Computed values

compound  system  method  remark  ¹¹⁵In Fermi contact hyperfine coupling [MHz]  A_min(¹¹⁵In) (hyperfine principal value of smallest magnitude) [MHz]  principal value of A(¹¹⁵In) with the second-largest magnitude [MHz]  ¹¹⁵In A-tensor principal value (largest by absolute value) [MHz]
a-InGaO (In:Ga = 1:1)  In atom (neighbours O at 2.04, 2.16, 2.16 and 2.17 Å; nearest metal Ga at 3.41 Å; 2.03 Å from the defect) at an O vacancy (charge +1; the missing O was bonded to 3 In; nearest metals In at 2.0 Å, In at 2.0 Å, In at 2.4 Å, Ga at 3.2 Å and In at 3.5 Å)  r2SCAN  not checked against measurements; a learned potential made the glass; this method's Ga and In couplings were 30 to 70% too small in two measured radicals; the isotropic part lacks core polarization; this form is never the stable one in HSE06  1421  1387  1393  1483
amorphous InGaZnO4 of low density (5.24 g/cm³)  In atom (neighbours O at 2.03, 2.16, 2.21 and 2.24 Å; nearest metal In at 3.03 Å; 2.46 Å from the defect) at an O vacancy (charge +1; the missing O was bonded to 2 In and 2 Zn; nearest metals In at 2.2 Å, Zn at 2.4 Å, In at 2.5 Å, Zn at 2.6 Å and Ga at 3.7 Å)  LAK on r²SCAN geometries  not checked against measurements; a learned potential made the glass; the isotropic part lacks core polarization; this form is never the stable one in HSE06  1725  1674  1681  1819
a-InGaO (In:Ga = 2:1)  In atom (neighbours O at 2.09, 2.13, 2.14, 2.18, 2.25 and 2.50 Å; nearest metal Ga at 3.04 Å; 3.87 Å from the defect) at an O vacancy (charge +1; the missing O was bonded to 1 In and 2 Ga; nearest metals Ga at 1.8 Å, Ga at 2.1 Å, In at 2.3 Å, In at 3.1 Å and In at 3.5 Å)  r2SCAN  not checked against measurements; a learned potential made the glass; it may ionize in a larger cell; this method's Ga and In couplings were 30 to 70% too small in two measured radicals; the isotropic part lacks core polarization; this form is never the stable one in HSE06  53.2  52.9  53.3  53.4
amorphous mixed oxide of indium, gallium and zinc in the atomic proportions 5:1:6  In atom (neighbours O at 2.09, 2.24, 2.26, 2.31 and 2.36 Å; nearest metal In at 3.26 Å; 2.0 Å from the defect) with the most spin in its sphere at an O vacancy (charge +1; the missing O was bonded to 2 In and 2 Zn; nearest metals In at 2.0 Å, Zn at 2.0 Å, In at 2.5 Å, Zn at 2.7 Å and Zn at 3.1 Å)  LAK on r²SCAN geometries  not checked against measurements; a learned potential made the glass; it may ionize in a larger cell; the isotropic part lacks core polarization; this form is never the stable one in HSE06  2935  2882  2882  3040